DFT results

The reaction benzaldehyde → C7H5O* + H* (by C-H scission, with the H going to the surface's N) on clean TiN(100) surface (1.16 nm² cell, gas at 10 Pa) was studied in transition-state theory on r2SCAN+rVV10 (remark: this method missed its lab check on sticking probabilities; the product can fall back, so it assumes a further step that takes 1 s; with estimated vibrations), where its log10 of the net rate per site in s⁻¹, ignoring competing reactions (150 °C) equals -24.7, its log10 of the net rate per site in s⁻¹, ignoring competing reactions (250 °C) equals -20.0, its log10 of the net rate per site in s⁻¹, ignoring competing reactions (350 °C) equals -16.8 and its log10 of the net rate per site in s⁻¹, ignoring competing reactions (450 °C) equals -14.5. The reaction N-H* + Ru(tmm)(CO)3 → N-Ru(CO)3(tmm·H)* (Ru(tmm)(CO)3 = tricarbonyl(trimethylenemethane)ruthenium) on amorphous Si3N4 with 4.3 F and 4.3 NH per nm² (1.16 nm² cell, gas at 10 Pa) was studied in transition-state theory on HSE06-D3(BJ)//r2SCAN+rVV10 (remark: r2SCAN+rVV10 missed its lab check on sticking probabilities; its edge-sharing tetrahedra may be unusually reactive; one patch of a glass that a learned potential made; the product can fall back, so it assumes a further step that takes 1 s; the saddle may be that of another motion; the slab has a lower form), where its log10 of the net rate per site in s⁻¹, ignoring competing reactions (150 °C) equals -10.4, its log10 of the net rate per site in s⁻¹, ignoring competing reactions (250 °C) equals -10.3, its log10 of the net rate per site in s⁻¹, ignoring competing reactions (350 °C) equals -10.8 and its log10 of the net rate per site in s⁻¹, ignoring competing reactions (450 °C) equals -11.2. The reaction Ru(tmm)(CO)3 → Ru(tmm)(CO)2* + CO (Ru(tmm)(CO)3 = tricarbonyl(trimethylenemethane)ruthenium) at a full inhibitor layer of (dimethylamino)dimethyl(octyl)silane (bound by SiMe2(nOct)(NMe2) + H* → SiC10H23* + C2H7N; 0.7 per nm²) on methylated amorphous SiO2 (a model of SiOCH), with 2.8 Si-CH3 and 1.4 OH per nm² (1.45 nm² cell, gas at 10 Pa) was studied in transition-state theory on optB88-vdW//r2SCAN+rVV10 (remark: not checked against measurements; one patch of a glass that a learned potential made; the slab may have a lower form; with estimated vibrations), where its log10 of the net rate per site in s⁻¹, ignoring competing reactions (150 °C) equals -15.9, its log10 of the net rate per site in s⁻¹, ignoring competing reactions (250 °C) equals -13.0 and its log10 of the net rate per site in s⁻¹, ignoring competing reactions (350 °C) equals -11.0. Within transition-state theory on r2SCAN+rVV10, the reaction Ru(dmbd)(CO)2* + H2 → Ru(dmbd)(CO)(H2)* + CO (with the co-reactant's H-H bond parted) on amorphous Al2O3 with 7.2 OH sites per square nanometer on which Ru(dmbd)(CO)3 has released CO to leave adsorbed Ru(dmbd)(CO)2 (1.11 nm² cell, gas at 10 Pa) (remark: not checked against measurements; one patch of a glass that a learned potential made; the slab has a lower form; with estimated vibrations) is found to have a log10 of the net rate per site in s⁻¹, ignoring competing reactions (150 °C) of -18.4, a log10 of the net rate per site in s⁻¹, ignoring competing reactions (250 °C) of -14.4, a log10 of the net rate per site in s⁻¹, ignoring competing reactions (350 °C) of -11.7 and a log10 of the net rate per site in s⁻¹, ignoring competing reactions (450 °C) of -9.7. The reaction HfCpCl3 → C5H4Cl3Hf* + H* (by C-H scission; HfCpCl3 = trichloro(cyclopentadienyl)hafnium) at a full inhibitor layer of (dimethylamino)trimethylsilane (bound by SiMe3(NMe2) → SiC5H14N* + ½ H2; 1.9 per nm²) on clean Ru(0001) surface (1.57 nm² cell, gas at 10 Pa) was studied in transition-state theory on r2SCAN+rVV10 (remark: not checked against measurements; from a constrained structure, not a true saddle; the inhibitors move aside, over an unknown barrier; the top may be a constrained point on the way into the layer; with estimated vibrations), where its log10 of the net rate per site in s⁻¹, ignoring competing reactions (150 °C) equals -6.9, its log10 of the net rate per site in s⁻¹, ignoring competing reactions (250 °C) equals -5.9 and its log10 of the net rate per site in s⁻¹, ignoring competing reactions (350 °C) equals -5.3. Within transition-state theory on optB88-vdW//r2SCAN+rVV10, the reaction MoOF4 → MoF4* + O* at a full inhibitor layer of acetic acid (bound by AcOH → C2H3O2* + ½ H2; 7.4 per nm²), less one molecule per cell, on clean W(110) surface (1.48 nm² cell, gas at 10 Pa) (remark: not checked against measurements; the inhibitors move aside, over an unknown barrier; the product can fall back, so it assumes a further step that takes 1 s; with estimated vibrations) is found to have a log10 of the net rate per site in s⁻¹, ignoring competing reactions (250 °C) of 0.8, a log10 of the net rate per site in s⁻¹, ignoring competing reactions (400 °C) of -2.5 and a log10 of the net rate per site in s⁻¹, ignoring competing reactions (550 °C) of -4.5. Within transition-state theory on rev-vdW-DF2//r2SCAN+rVV10, the reaction [C6H3N3]H* + RuO4 → [C6H3N3]ORuO2(OH)* at a full inhibitor layer of benzotriazole (bound by benzotriazole → C6H4N3* + ½ H2; 4.7 per nm²) on bare Cu(111) (1.48 nm² cell, gas at 10 Pa) (remark: not checked against measurements; from a constrained structure, not a true saddle; the adsorbed precursor is ionized, so this holds only at about one per cell; with estimated vibrations) is found to have a log10 of the net rate per site in s⁻¹, ignoring competing reactions (150 °C) of -1.6, a log10 of the net rate per site in s⁻¹, ignoring competing reactions (250 °C) of -1.1 and a log10 of the net rate per site in s⁻¹, ignoring competing reactions (350 °C) of -1.0. Within transition-state theory on rev-vdW-DF2//r2SCAN+rVV10, the reaction [C6H6N]* + Hf(MeCp)2Me2 → Me* + [C6H6N]Hf(MeCp)2Me (Hf(MeCp)2Me2 = dimethylbis(methylcyclopentadienyl)hafnium) at a full inhibitor layer of aniline (bound by aniline + OH* → C6H6N* + H2O; 4.2 per nm²) on amorphous HfO2 with 6.7 OH per nm² (1.19 nm² cell, gas at 10 Pa) (remark: not checked against measurements; a higher saddle may lie on the way; crowded by its periodic images; from a constrained structure, not a true saddle; one patch of a glass that a learned potential made; with estimated vibrations) is found to have a log10 of the net rate per site in s⁻¹, ignoring competing reactions (150 °C) of -24.6, a log10 of the net rate per site in s⁻¹, ignoring competing reactions (250 °C) of -20.5 and a log10 of the net rate per site in s⁻¹, ignoring competing reactions (350 °C) of -17.7.